Calculated properties

r²SCAN+rVV10 predicts that (MeCp)PtMe3 on the bare (110) face of Mo (molecular adsorption, coverage 0.89 nm⁻²) (remark: this method missed its lab check; partly dissociated, with a bond stretched by over 18%) has an adsorption energy, negative when adsorption is favourable of -5.05 eV.
DFT (r2SCAN) gives a regular Al-O bond near the interface of Al2O3-covered In0.5Ga0.5As(001) (cation-terminated) (1.3 Å into the amorphous Al2O3 from interface 1, the upper cation-terminated (001) face of In0.5Ga0.5As against Al2O3, total charge 0, reaction: among the atoms of Al-O + HCl, a step that breaks In-Cl, O-Al, Al-O and O-H and forms As-In, O-H, Al-O and Al-Cl) (remark: one path at one site in one model; an end point may not be fully relaxed; the path dips below its end; not checked against measurements) an energy change from the isolated neutral site and gaseous HCl to the final state of 0.92 eV.